DFT results

Task: estimate the r2SCAN+SOC result for a (10-10) slab of hexagonal Hf6PdGa2 in P-62m (20.2 Å film) (remark: doubtful: it includes the strain energy of another functional's geometry).
Answer: surface energy per unit area 2.11 J/m²

Task: estimate the HSE06 result for a (111) slab of cubic Ir6Al2B in Fm-3m (9.1 Å film) (remark: doubtful: it includes the strain energy of another functional's geometry).
Answer: surface energy per unit area 2.56 J/m²

Task: estimate the r2SCAN result for the (11-20) surface of CsYSnCl6 in P312 (10.8 Å film) (remark: doubtful: it includes the strain energy of another functional's geometry).
Answer: surface energy per unit area 0.18 J/m²

Q: What does r2SCAN give for a (001) slab of monoclinic dicalcium silicate (Ca2SiO4) in C2/c (5.9 Å film)?
A: The surface energy per unit area is 0.76 J/m².

Q: What does MACE-MPA-0 (machine-learned potential) give for a (100) slab of orthorhombic Sc2Pt5Zn in Pbam (5.6 Å film)?
A: The surface energy per unit area is 1.76 J/m².

Q: What does HSE06 give for the (100) surface of Ni2Si in P4/nmm (15.3 Å film) (remark: doubtful: it includes the strain energy of another functional's geometry)?
A: The surface energy per unit area is 1.97 J/m².

Task: estimate the LDA result for a (001) slab of triclinic Ba2PN3 in P-1 (12.5 Å film) (remark: doubtful: it includes the strain energy of another functional's geometry).
Answer: surface energy per unit area 1.09 J/m²

Q: What does rev-vdW-DF2 give for a (110) slab of orthorhombic MgHN in Ama2 (8.8 Å film) (remark: doubtful: it includes the strain energy of another functional's geometry)?
A: The surface energy per unit area is 1.23 J/m².

Task: estimate the HSE06 result for a (100) slab of tetragonal RuCuAl4 in P4/nbm (11.9 Å film) (remark: doubtful: it includes the strain energy of another functional's geometry).
Answer: surface energy per unit area 1.73 J/m²

Task: estimate the r2SCAN+SOC result for a (010) slab of monoclinic Ti2W in P21/m (11.2 Å film) (remark: doubtful: it includes the strain energy of another functional's geometry).
Answer: surface energy per unit area 2.25 J/m²

Task: estimate the MS-PBEl result for the (10-10) surface of YSc2Pd4In in R-3m (4.0 Å film) (remark: doubtful: it includes the strain energy of another functional's geometry).
Answer: surface energy per unit area 1.29 J/m²

Task: estimate the optPBE-vdW result for a (110) slab of tetragonal Nb5Mo3 in P4/mmm (11.3 Å film) (remark: doubtful: it includes the strain energy of another functional's geometry).
Answer: surface energy per unit area 2.52 J/m²

Q: What does r2SCAN+SOC give for a (010) slab of monoclinic ordered Ga0.6Al0.4P0.8Sb0.2 in Cm (5.9 Å film) (remark: doubtful: it includes the strain energy of another functional's geometry)?
A: The surface energy per unit area is 0.88 J/m².

Task: estimate the SevenNet-l3i5 (machine-learned potential) result for a (11-20) slab of trigonal ordered Ga0.75Al0.25P0.25Sb0.75 in P3m1 (6.3 Å film).
Answer: surface energy per unit area 0.42 J/m²

Task: estimate the r2SCAN result for the (10-10) surface of NbMnAs in P-62m (11.1 Å film) (remark: not the ground state; doubtful).
Answer: surface energy per unit area 1.38 J/m²

Q: What does SOGGA give for a (110) slab of tetragonal Ti2CoZn in P4/mmm (8.5 Å film) (remark: doubtful: it includes the strain energy of another functional's geometry)?
A: The surface energy per unit area is 2.10 J/m².

Task: estimate the PBEsol result for a (10-10) slab of hexagonal CrRhAs in P-62m (16.6 Å film) (remark: not the ground state).
Answer: surface energy per unit area 1.61 J/m²

Task: estimate the r2SCAN result for the (010) surface of Rb4Hg2O in C2/m (10.6 Å film).
Answer: surface energy per unit area 0.19 J/m²

Task: estimate the LDA result for the (11-20) surface of HfPd2P2 in P-3m1 (7.8 Å film) (remark: doubtful: it includes the strain energy of another functional's geometry).
Answer: surface energy per unit area 1.51 J/m²

Task: estimate the PBEsol result for a (110) slab of cubic VMnRuZn in F-43m (8.3 Å film) (remark: doubtful).
Answer: surface energy per unit area 2.26 J/m²

Task: estimate the PBEsol result for a (11-20) slab of layered LiRhO2 (7.6 Å film).
Answer: surface energy per unit area 2.17 J/m²

Q: What does EAM (force field) give for the (100) surface of Au8Ag3 in C2/m (4.4 Å film)?
A: The surface energy per unit area is 1.15 J/m².

Q: What does rMS-RPBEl give for a (10-10) slab of hexagonal Ag5Se in P-62m (8.7 Å film) (remark: doubtful: it includes the strain energy of another functional's geometry)?
A: The surface energy per unit area is 0.54 J/m².

Task: estimate the HSE06 result for the (100) surface of Sr2HfS4 in Pbam (18.2 Å film).
Answer: surface energy per unit area 0.84 J/m²

Task: estimate the HSE06 result for a (010) slab of monoclinic ordered Mg0.5Cd0.5S0.25Te0.75 in Cm (4.4 Å film).
Answer: surface energy per unit area 0.26 J/m²

Q: What does TM give for the (11-20) surface of TaMo3C2N2 in P-6m2 (7.2 Å film) (remark: doubtful: it includes the strain energy of another functional's geometry)?
A: The surface energy per unit area is 3.39 J/m².

Q: What does r2SCAN give for a (11-20) slab of trigonal AlNbCN in P3m1 (6.4 Å film)?
A: The surface energy per unit area is 1.60 J/m².

Task: estimate the r2SCAN result for a (100) slab of monoclinic Pd8Cu3 in C2/m (8.3 Å film).
Answer: surface energy per unit area 1.83 J/m²

Q: What does PBEsol give for a (10-11) slab of rhombohedral IrPt3Ni3 in R-3 (11.0 Å film)?
A: The surface energy per unit area is 2.54 J/m².

Q: What does optB88-vdW give for a (110) slab of tetragonal Sr2Ca2Mg in I4/mmm (8.8 Å film) (remark: doubtful: it includes the strain energy of another functional's geometry)?
A: The surface energy per unit area is 0.48 J/m².

Q: What does PBEsol give for a (0001) slab of D019 WIr3 in P63/mmc (8.8 Å film)?
A: The surface energy per unit area is 3.00 J/m².

Q: What does r2SCAN give for a (110) slab of tetragonal YSc2In2N5 in I4/mmm (7.0 Å film)?
A: The surface energy per unit area is 1.05 J/m².